r2SCAN gives Ru-site Ga in amorphous Ru50Zr50 (average over sites) (remark: not checked against measurements; a learned potential made the glass; some hops differ from the host atom's; sites were chosen for an easy hop of the host's atom) a binding energy to a neighbouring Ru vacancy (positive if they attract) of -0.11 eV.
r2SCAN gives Zn on Ru's site in amorphous Ru37Ta37N26 (mean over sites) (remark: not checked against measurements; a learned potential made the glass; only 1 site gave a value; sites were chosen for an easy hop of the host's atom) a binding energy to a neighbouring Ru vacancy (positive if they attract) of -0.08 eV.
RPBE on r2SCAN geometries predicts that Ru-site B in amorphous Ru46W28N26 (average over sites) (remark: not checked against measurements; a learned potential made the glass; some hops differ from the host atom's; only 1 site gave a value; sites were chosen for an easy hop of the host's atom) has a binding energy to a neighbouring Ru vacancy (positive if they attract) of -0.04 eV.